{"compound": "CdGeAs2", "space_group": "P-4m2", "method": "DFT (PBEsol)", "elastic-constant Debye temperature TD [K]": 227.7, "experimental value": "CdGeAs2 (I-42d): Debye temperature = 253 K (single crystal)"}
{"compound": "HfNi2Cu", "space_group": "P4/mmm", "method": "DFT (PBEsol)", "elastic-constant Debye temperature TD [K]": 370.8}
{"compound": "MgTiAu4", "space_group": "Cmmm", "method": "DFT (PBEsol)", "elastic-constant Debye temperature TD [K]": 235.5}
{"compound": "ordered Al0.2Ga0.8N", "space_group": "I4/m", "method": "DFT (PBEsol)", "elastic-constant Debye temperature TD [K]": 772.7}
{"compound": "Pb2Sn2MgTe5", "space_group": "R3m", "method": "DFT (PBEsol)", "elastic-constant Debye temperature TD [K]": 199.6}
{"compound": "W2GeP", "space_group": "P4mm", "method": "HSEsol", "elastic-constant Debye temperature TD [K]": 494.1}
{"compound": "ordered Ga0.75Al0.25As0.25Sb0.75", "space_group": "Cm", "method": "MACE-MPA-0 (machine-learned potential)", "elastic-constant Debye temperature TD [K]": 251.5}
{"compound": "ordered Na0.5Li0.5BeAs", "space_group": "P-3m1", "method": "DFT (PBEsol)", "elastic-constant Debye temperature TD [K]": 428.9}